ordered ZnS0.25Se0.75 (space group Pmm2, #25)
functional: rev-vdW-DF2
E_form: -0.40 eV per atom